DFT results

1. 4H-SiC, doped with 10^19.95 cm⁻³ Al and 10^20.7 cm⁻³ Ge, grown at 2075 °C with anion share 0.9: VASP (PBEsol with hybrid band edges) log₁₀(p/cm⁻³) 18.11, acceptor level EA 0.354 eV, compensating charge density (log10 of the value in cm⁻³) 17.47, solute supersaturation Δμ 0.0480 eV
2. WSe2:Nb ([Nb] = 10^19 cm⁻³, growth temperature 700 °C, anion share 0.7): our DFT code (r2SCAN) log₁₀(p/cm⁻³) 18.62, acceptor level EA 0.0823 eV, solute supersaturation Δμ -0.772 eV
3. Mg-doped CuInSe2 (10^20 cm⁻³) grown at 950 °C with an anion share of 0.8 and a Cu share of 1: our DFT code (r2SCAN) log₁₀(p/cm⁻³) 20.98, compensating charge density (log10 of the value in cm⁻³) 18.83, solute supersaturation Δμ -0.313 eV
4. beryllium-doped GaAs containing 32 mol% AlAs, with a dopant concentration of 10^17.4 cm⁻³, grown at 900 °C and anion share 0.5: our DFT code (r2SCAN) log₁₀(p/cm⁻³) 17.35, compensating charge density (log10 of the value in cm⁻³) 12.3, solute supersaturation Δμ -1.23 eV